When the Ta_Ti defect (next to 12 Co and 4 Ti) in Ti-Nb-Co compound Ti3NbCo8 [Cm] (sublattice concentration 1/9) is calculated with HISS (remark: doubtful: the cells may differ in a second way, such as a distortion that only some of them made, so their differences needn't come from the stated change), the N(E) within ~0.4 eV of EF is 0.771 states/eV per atom. When the Zr_Mo defect in AlB2-type MoB2 (dopant: Zr, 25%) is calculated with r²SCAN+D3(BJ), the N(E) within ~0.4 eV of EF is 0.379 states/eV per atom. When hafnium iron germanide (HfFeGe) [P4/nmm] is calculated with DFT-LDA (remark: doubtful: the average over energy may be far from the value at the Fermi level itself, and can even change the other way), the N(E) within ~0.4 eV of EF is 0.690 states/eV per atom. When the neutral Pd_Al defect in ordered PdIn0.75Al0.25 [R3] (supercell size: 32 atoms) is calculated with GGA-PBEsol, the N(E) within ~0.4 eV of EF is 0.386 states/eV per atom.